cubic O6 Ru1 Sr2 Ti1 (space group Fm-3m), La replacing Sr, 1 out of 8
functional: r2SCAN+rVV10
electronic density of states near the Fermi level (within about 0.4 eV): 0.192 states/eV per atom
spin polarization near the Fermi level: -93.85 %
net spin magnetic moment per cell: 7 Bohr magnetons
largest atomic spin magnetic moment: 1.107 Bohr magnetons

rhombohedral Ag12 In6 Sn1 (space group R-3)
functional: DFT (PBEsol)
electronic density of states near the Fermi level (within about 0.4 eV): 0.323 states/eV per atom

hexagonal ordered Mg2.5Zn0.5Ga (space group P6_3/mmc), Ca replacing Mg (4-fold site), 1 out of 30
functional: hybrid DFT (HSE06)
electronic density of states near the Fermi level (within about 0.4 eV): 0.242 states/eV per atom

cubic Ga1 Pd1 Y2 (space group Fm-3m), neutral Pd vacancy, 32-site supercell
functional: DFT (r2SCAN)
electronic density of states near the Fermi level (within about 0.4 eV): 0.579 states/eV per atom

monoclinic Co1 Mg2 Ru1 Sb2 (space group C2/c), Cu replacing Co, 1 out of 4
functional: DFT (PBEsol)
electronic density of states near the Fermi level (within about 0.4 eV): 0.574 states/eV per atom
spin polarization near the Fermi level: -0.09 %
net spin magnetic moment per cell: 0.222 Bohr magnetons
largest atomic spin magnetic moment: 0.123 Bohr magnetons

Nb6C3N (space group R3), neutral C-on-N antisite, 40-atom cell
functional: DFT (r2SCAN)
electronic density of states near the Fermi level (within about 0.4 eV): 0.425 states/eV per atom

trigonal Ge1 Si9 Sn2 (space group P3m1)
functional: r2SCAN+SOC
electronic density of states near the Fermi level (within about 0.4 eV): 0.083 states/eV per atom

B2 ruthenium monosilicide, Pb replacing Ru, with 12.5% lead
functional: DFT (PBEsol)
electronic density of states near the Fermi level (within about 0.4 eV): 0.603 states/eV per atom

tetragonal ordered Hf0.875Ti0.125C (space group P4/mmm), P replacing C (site 1 of 4), 1 out of 16
functional: DFT (PBEsol)
electronic density of states near the Fermi level (within about 0.4 eV): 0.164 states/eV per atom

PdNiCuIn2 (space group P3m1)
functional: DFT (r2SCAN)
electronic density of states near the Fermi level (within about 0.4 eV): 0.451 states/eV per atom

Ti3AlN (space group Cmcm)
functional: r2SCAN+D3(BJ)
electronic density of states near the Fermi level (within about 0.4 eV): 0.586 states/eV per atom

triclinic Hf1 Se2 Ta1 Te2 (space group P-1)
functional: vdW-DF-cx
electronic density of states near the Fermi level (within about 0.4 eV): 0.480 states/eV per atom

rhombohedral As6 Mn4 S3 (space group R3m), Si replacing As (site 2 of 4), 1 out of 12
functional: AM05
electronic density of states near the Fermi level (within about 0.4 eV): 0.485 states/eV per atom

tetragonal Ca1 Cu1 O2 (space group P4/mmm), S replacing O, 1 out of 16
functional: hybrid DFT (HSE06)
electronic density of states near the Fermi level (within about 0.4 eV): 0.138 states/eV per atom

tetragonal Al7 Ba2 Ge1 (space group P-4m2), Si replacing Al (site 3 of 5), 1 out of 28
functional: HISS
electronic density of states near the Fermi level (within about 0.4 eV): 0.203 states/eV per atom

HfTaMn2 (space group P4/mmm)
functional: MS-B86bl
electronic density of states near the Fermi level (within about 0.4 eV): 0.793 states/eV per atom
spin polarization near the Fermi level: -29.20 %
largest atomic spin magnetic moment: 0.306 Bohr magnetons

tetragonal O12 W4 Y1 (space group I4/mmm)
functional: DFT (PBEsol)
electronic density of states near the Fermi level (within about 0.4 eV): 0.208 states/eV per atom

Ba3Sr (space group Cmcm)
functional: hybrid DFT (HSE06)
electronic density of states near the Fermi level (within about 0.4 eV): 1.240 states/eV per atom

AgCu9 (space group Pmmm)
functional: DFT (r2SCAN)
electronic density of states near the Fermi level (within about 0.4 eV): 0.281 states/eV per atom

gold (Au), Si at a substitutional site, 1 out of 27
functional: hybrid DFT (HSE06)
electronic density of states near the Fermi level (within about 0.4 eV): 0.271 states/eV per atom

monoclinic Ga6 In2 N7 Sb1 (space group Pm), C replacing N (site 5 of 7), 1 out of 14
functional: DFT (PBEsol)
electronic density of states near the Fermi level (within about 0.4 eV): 0.086 states/eV per atom

monoclinic ordered InAs0.4Sb0.6 (space group C2/m), neutral In vacancy (site 3 of 3), 30-site supercell
functional: DFT (r2SCAN)
electronic density of states near the Fermi level (within about 0.4 eV): 0.433 states/eV per atom

rhombohedral Hf4 N7 Ti1 Zr2 (space group R3m)
functional: PBEsol+U
electronic density of states near the Fermi level (within about 0.4 eV): 0.336 states/eV per atom

orthorhombic B4 Ta3 (space group Immm), In replacing Ta (7-fold site), 1 out of 15
functional: DFT (PBEsol)
electronic density of states near the Fermi level (within about 0.4 eV): 0.246 states/eV per atom

monoclinic Ag2 Pd3 Pt1 (space group P2_1/m)
functional: vdW-DF-C09
electronic density of states near the Fermi level (within about 0.4 eV): 1.004 states/eV per atom

Mo4Ni3 (space group Cmmm), Mn substituting for Mo (15-fold site), 1 in 16
functional: HISS
remark: doubtful: the cells may be in different spin or electronic states, so their differences needn't come from the stated change
electronic density of states near the Fermi level (within about 0.4 eV): 0.386 states/eV per atom

CoNiAs (space group F-43m)
functional: hybrid DFT (HSE06)
electronic density of states near the Fermi level (within about 0.4 eV): 0.421 states/eV per atom

monoclinic Ca1 Ga8 Ni4 (space group C2/m), Al replacing Ni, 1 out of 8
functional: BEEF-vdW
electronic density of states near the Fermi level (within about 0.4 eV): 0.338 states/eV per atom

CrNi14Ga (space group P4/mmm), neutral Ni vacancy (site 1 of 5), 32-atom cell
functional: mBEEF
electronic density of states near the Fermi level (within about 0.4 eV): 0.946 states/eV per atom
spin polarization near the Fermi level: -36.64 %
net spin magnetic moment per cell: 21.82 Bohr magnetons
largest atomic spin magnetic moment: 2.899 Bohr magnetons

trigonal Ni7 Ti5 (space group P-3m1), Pd replacing Ni (12-fold site), 1 out of 21
functional: DFT (PBEsol)
electronic density of states near the Fermi level (within about 0.4 eV): 1.241 states/eV per atom

hexagonal Au2 Nb1 (space group P6/mmm), Co replacing Au, 1 out of 18
functional: v2-sregTM
electronic density of states near the Fermi level (within about 0.4 eV): 0.401 states/eV per atom

tetragonal In1 La2 Pd4 Zn3 (space group P-4m2)
functional: DFT (r2SCAN)
electronic density of states near the Fermi level (within about 0.4 eV): 0.580 states/eV per atom